First-principles data

formula; symmetry; case; method; result
YAlO3 (yttrium orthoaluminate); Pm-3m; on the lattice of LaAlO3; GGA-PBE; "average distance from each atom to its closest neighbor 2.064 Å; mean Y-site bond distance (CN = 12) 2.696 Å"
Ni3Pt3Fe2; P4mm; +1% biaxial strain in the (001) plane; PET-OMat-S (machine-learned potential); "E_strained − E_unstrained 1.909 meV per atom; average in-plane stress (tensile positive) 2.236 GPa"